CdNSe2S (space group P-1) was studied in rVV10, where its density of states within about 0.4 eV of the Fermi energy equals 0.210 states/eV per atom, its G_Hill equals 14.33 GPa, its E_Hill equals 38.50 GPa, its maximum zone-centre phonon frequency ω_max of the modelled cell equals 719.3 1/cm, its ΔH_mix relative to CdNSe3 (R-3) and CdNS3 (R-3) equals -6.832 meV/atom and its Poisson's ratio ν_H in the Hill approximation equals 0.343.
Ba2LaO3F (space group P4/nmm) was studied in HSE06, where its ρ_calc equals 5.497 g/cm³, its ⟨d_NN⟩ equals 2.403 angstrom, its unit cell dimension a equals 4.576 angstrom, its c equals 13.87 angstrom and its La-site bond length averaged over the 5 nearest neighbours equals 2.329 angstrom.
TiRhPt (space group Imm2) was studied in HSE06, where its calculated VBM–CBM gap equals 0.00 eV.
Within r²SCAN, RuPb2 (space group I4/mcm) (1.5 GPa) (remark: without LO-TO splitting) is found to have a highest optical phonon frequency at Γ of 179 1/cm.
Sc2MgO4 (space group R3m) was studied in rigid-ion Morse (force field), where its G_Hill equals 52.10 GPa, its E_Hill equals 141.2 GPa, its elastic stiffness constant C11 equals 264.6 GPa, its elastic stiffness constant C12 equals 197.6 GPa, its elastic stiffness constant C13 equals 86.13 GPa and its elastic stiffness constant C33 equals 226.1 GPa.
Within rev-vdW-DF2, WHfS2Se2 (space group R3m) is found to have a calculated VBM–CBM gap of 0.00 eV.
La2InAl (space group P4/mmm) was studied in HSE06 (remark: doubtful: it includes the strain energy of another functional's geometry), where its formation energy from the elements equals -0.53 eV/atom.
Within PET-OMat-S (machine-learned potential), TaTi2SiC4 (space group P3m1) is found to have a G_Hill of 65.55 GPa, an E_Hill of 175.0 GPa, an elastic stiffness constant C11 of 277.0 GPa, an elastic stiffness constant C12 of 124.7 GPa, an elastic stiffness constant C13 of 141.1 GPa and an elastic stiffness constant C33 of 225.4 GPa.
Within HSE06, Ti4MoAl3 (space group I4/mmm) (remark: doubtful: it includes the strain energy of another functional's geometry) is found to have a formation energy from the elements of -0.39 eV/atom.
Within GGA-PBEsol, CaAlGa3O7 (space group P1) is found to have a relative permittivity ε_r (electronic contribution, averaged over directions) of 3.265 and a n_∞ (orientational average) of 1.807.
Sc3CoNi2 (space group P4/mmm) was studied in LDA, where its magnetization M equals 0.00 μ_B/atom.
Within GGA-PBEsol, PoGa2S4 (space group I4/m) (+1.2% (001) biaxial strain) is found to have a calculated VBM–CBM gap of 1.55 eV.